Calculated properties

r2SCAN+rVV10 run on initially unpassivated aluminum (111) surface with hydrogen adsorbed to an areal density of 21.8 atoms/nm², lateral cell area of 0.83 nm² (remark: a rebuilt layer, which a real surface needn't reach; from a provisional projection) finished: mean ICOHP of the intact Al–Al back bonds before modification, for surface Al bonded to 1 H of the added atoms = -1.95 eV, final-state average ICOHP of the unbroken back bonds to Al of surface Al atoms having 1 added H neighbours = -1.90 eV